Computed values

crystal & case & functional & remark & result \\
\hline
clean β-Si$_{3}$N$_{4}$(10-10) surface & C atom (bonded to H, 2 C and Ru; one of 10 alike) of intact adsorbed RuCp2, coverage 0.76 per nm² & HSE06 ΔSCF on r²SCAN+rVV10 geometries & its lab check passed, but had no case like this & E$_{B}$(C 1s) (adsorbate-free surface E$_{vac}$ = 0, calibrated to one experimental line) 291.63 eV \\
clean GaN(10-10) surface & C atom (bonded to 3 H, and to Ga of the surface) of intact adsorbed AlMe3, coverage 1.01 per nm² & HSE06 ΔSCF on r²SCAN+rVV10 geometries & its lab check passed, but had no case like this; partly dissociated, with a bond stretched by over 18%; at best metastable, as a reacted form is lower & E$_{B}$(C 1s) (adsorbate-free surface E$_{vac}$ = 0, calibrated to one experimental line) 289.24 eV \\
pristine surface of amorphous Al$_{2}$O$_{3}$ & C atom (in CH3O; bonded to 3 H and O) of reacted MeOH (split into CH3O (on Al) and H (on O)), coverage 0.90 per nm² & PBEsol ΔSCF on r²SCAN+rVV10 geometries & one small patch, and a learned potential made the glass; other products may be lower & E$_{B}$(C 1s) (adsorbate-free surface E$_{vac}$ = 0, calibrated to one experimental line) 291.70 eV \\
distorted form of the adsorbate-free c-TaN(100) surface & C atom (bonded to 2 F and C, and to Ta of the surface; C-F 1.37 to 1.47 Å, C-C 1.51 Å, C-surface Ta 2.28 Å) of intact adsorbed hexafluorobutadiene, coverage 0.65 per nm² & PBEsol ΔSCF on r²SCAN+rVV10 geometries & its lab check passed, but had no case like this; the thin slab distorts; the surface is metastable, as it has a lower form; the slab is probably too thin, so it may be 0.4 eV off; at best metastable, as a reacted form is lower & C 1s binding energy (referenced to the Fermi level, calibrated to one measured line) 288.20 eV \\
0.25 ML O(fcc)/Ir(111)-(2×2) & C atom (bonded to N and 3 C) of intact adsorbed tBuNH2, coverage 0.98 per nm² & RPBE ΔSCF on r²SCAN+rVV10 geometries & its lab check passed, but had no case like this & C 1s binding energy (referenced to the Fermi level, calibrated to one measured line) 285.90 eV \\
0.25 ML O(fcc)/Pt(111)-(2×2) & C atom (in C5H4N; bonded to N and C, and to O of the surface) of reacted pyridine (split into C5H4N (on O and Pt) and H (on Pt)), coverage 0.94 per nm² & r²SCAN ΔSCF on r²SCAN+rVV10 geometries & its lab check passed, but had no case like this; other products may be lower & C 1s binding energy (referenced to the Fermi level, calibrated to one measured line) 286.34 eV \\
α-cristobalite SiO$_{2}$ (101) with silanol number α$_{OH}$ = 4.9 nm⁻² (single silanols) & C atom (in C7H9O3Ru; bonded to H, O and 2 C; one of 2 alike) of the adsorbed product of the step O-Ru(EtCp)* + O3 → O-Ru(EtCpO3)* (earlier: Ru(EtCp)(dmpd) binds at O-H and loses dmpd as Hdmpd; dmpd = 2,4-dimethylpentadienyl), coverage 0.61 per nm² & r²SCAN ΔSCF on r²SCAN+rVV10 geometries & its lab check passed, but had no case like this; the product may have lower forms & E$_{B}$(C 1s) (adsorbate-free surface E$_{vac}$ = 0, calibrated to one experimental line) 291.90 eV \\
Ru(0001), with a quarter layer of O in hcp hollows (2×2) & C atom (bonded to 2 H, C and P) of intact adsorbed BuPO3H2, coverage 0.57 per nm² & RPBE ΔSCF on r²SCAN+rVV10 geometries & its lab check passed, but had no case like this & C 1s binding energy (referenced to the Fermi level, calibrated to one measured line) 285.18 eV \\
bare Mo(110) slab & C atom (bonded to 2 H, N and C, and to Mo of the surface) of intact adsorbed Hf(NEt2)4, coverage 0.65 per nm² & RPBE ΔSCF on r²SCAN+rVV10 geometries & its lab check passed, but had no case like this & C 1s binding energy (referenced to the Fermi level, calibrated to one measured line) 285.50 eV \\
bare Ta(110) & C atom (in C10H8Mg; bonded to H and 2 C, and to Ta of the surface; one of 2 alike) of reacted MgCp2 (split into C10H8Mg (on Ta) and 2 × H (on Ta)), coverage 0.81 per nm² & RPBE ΔSCF on r²SCAN+rVV10 geometries & its lab check passed, but had no case like this; other products may be lower & C 1s binding energy (referenced to the Fermi level, calibrated to one measured line) 283.91 eV \\
hydroxylated anatase TiO2(001), with 4.7 terminal OH per nm² & C atom (in C11H24N3Zr; bonded to 3 H and N; one of 6 alike) of reacted ZrCp(NMe2)3 (turned into C11H24N3Zr (with H from the slab, on O)), coverage 0.78 per nm² & PBEsol ΔSCF on r²SCAN+rVV10 geometries & its lab check passed, but had no case like this; the real surface's full reconstruction is left out; other products may be lower & E$_{B}$(C 1s) (adsorbate-free surface E$_{vac}$ = 0, calibrated to one experimental line) 290.64 eV \\
bare Cu(100) & C atom (bonded to 2 O and C) of intact adsorbed acetic acid, coverage 0.99 per nm² & PBEsol ΔSCF on r²SCAN+rVV10 geometries & - & C 1s binding energy (referenced to the Fermi level, calibrated to one measured line) 287.74 eV \\
unpassivated germanium (100) in the p(2×2) tilted-dimer structure & C atom (in C2H6N; bonded to 3 H and N; one of 2 alike) of the adsorbed product of the step SiH(NMe2)3 → SiH(NMe2)2* + NMe2*, coverage 0.78 per nm² & PBEsol ΔSCF on r²SCAN+rVV10 geometries & its lab check passed, but had no case like this; the product may have lower forms & E$_{B}$(C 1s) (adsorbate-free surface E$_{vac}$ = 0, calibrated to one experimental line) 290.00 eV \\
clean AlN(10-10) surface & C atom (bonded to 2 C and F) of intact adsorbed hexafluorobutadiene, coverage 1.08 per nm² & r²SCAN ΔSCF on r²SCAN+rVV10 geometries & its lab check passed, but had no case like this; at best metastable, as a reacted form is lower; less sure, as electrons probably drifted into a level that the hole pulls down & E$_{B}$(C 1s) (adsorbate-free surface E$_{vac}$ = 0, calibrated to one experimental line) 292.23 eV \\
unfunctionalized (10-10) face of ZnO in the wurtzite structure & C atom (in CH3; bonded to 3 H, and to Zn of the surface) of the adsorbed product of the step InMe3 → InMe2* + Me*, coverage 0.75 per nm² & r²SCAN ΔSCF on r²SCAN+rVV10 geometries & its lab check passed, but had no case like this; the product may have lower forms & E$_{B}$(C 1s) (adsorbate-free surface E$_{vac}$ = 0, calibrated to one experimental line) 287.86 eV \\
bare W(110) slab & C atom (bonded to 2 H, N and C; one of 2 alike) of intact adsorbed SiMe3(NEt2), coverage 0.88 per nm² & PBEsol ΔSCF on r²SCAN+rVV10 geometries & its lab check passed, but had no case like this & C 1s binding energy (referenced to the Fermi level, calibrated to one measured line) 285.84 eV \\
hydroxylated (-111) surface of monoclinic HfO$_{2}$ with 2.3 terminal and 2.3 bridging OH groups per nm² & C atom (bonded to 3 H and Si) of intact adsorbed SiMeCl3, coverage 0.76 per nm² & r²SCAN ΔSCF on r²SCAN+rVV10 geometries & its lab check passed, but had no case like this; at best metastable, as a reacted form is lower & E$_{B}$(C 1s) (adsorbate-free surface E$_{vac}$ = 0, calibrated to one experimental line) 289.53 eV \\
Si(100)-(2×1), with one OH and one H on each dimer, and every OH on the same side of the row & C atom (in a molecule with no bond to the surface; bonded to 3 H and C) of intact adsorbed EtCOOH, coverage 0.85 per nm² & HSE06 ΔSCF on r²SCAN+rVV10 geometries & the surface is metastable, as it has a lower form; at best metastable, as a reacted form is lower & E$_{B}$(C 1s) (adsorbate-free surface E$_{vac}$ = 0, calibrated to one experimental line) 289.96 eV \\
In$_{2}$O$_{3}$(111) (bixbyite, hydroxylated, bridging OH: 3.4 nm⁻²) & C atom (in C6H18N3Sn; bonded to 3 H and N; one of 6 alike) of the adsorbed product of the step O-H* + Sn(NMe2)4 → O-Sn(NMe2)3* + HNMe2, coverage 0.56 per nm² & PBEsol ΔSCF on r²SCAN+rVV10 geometries & its lab check passed, but had no case like this; the product may have lower forms & E$_{B}$(C 1s) (adsorbate-free surface E$_{vac}$ = 0, calibrated to one experimental line) 289.99 eV \\
hydroxylated (010) face of beta-Ga$_{2}$O$_{3}$ bearing 5.8 terminal and 5.8 bridging OH groups per square nanometer & C atom (in C4H10GaO; bonded to 2 H, C and Ga) of the adsorbed product of the step O-GaEt2* + N2O → O-GaEt(OEt)* + N2 (earlier: GaEt3 binds at O-H and loses Et as C2H6), coverage 0.73 per nm² & PBEsol ΔSCF on r²SCAN+rVV10 geometries & its lab check passed, but had no case like this; the product may have lower forms & E$_{B}$(C 1s) (adsorbate-free surface E$_{vac}$ = 0, calibrated to one experimental line) 289.70 eV \\
clean GaAs(110) surface & C atom (bonded to 3 H and Al, and to Ga of the surface) of intact adsorbed AlMe3, coverage 0.74 per nm² & PBEsol ΔSCF on r²SCAN+rVV10 geometries & its lab check passed, but had no case like this & E$_{B}$(C 1s) (adsorbate-free surface E$_{vac}$ = 0, calibrated to one experimental line) 288.97 eV \\
bare Co(0001) & C atom (in C6H14N; bonded to H, N and 2 C; one of 2 alike) of the adsorbed product of the step SiH3(NiPr2) → SiH3* + NiPr2*, coverage 1.19 per nm² & r²SCAN ΔSCF on r²SCAN+rVV10 geometries & its lab check passed, but had no case like this; the product may have lower forms & C 1s binding energy (referenced to the Fermi level, calibrated to one measured line) 285.19 eV \\